DFT results

* Br8 Ge1 Sn3 [R-3m]: r²SCAN + spin-orbit coupling r2SCAN band gap with spin-orbit coupling 2.17 eV
* TaOF3 [Cmcm]: r²SCAN + spin-orbit coupling r2SCAN band gap with spin-orbit coupling 3.75 eV
* O3 Pt1 Ra1 [P63mc]: r²SCAN + spin-orbit coupling r2SCAN band gap with spin-orbit coupling 2.21 eV
* C18H17F3N2 [P-1]: r²SCAN + spin-orbit coupling r2SCAN band gap with spin-orbit coupling 2.93 eV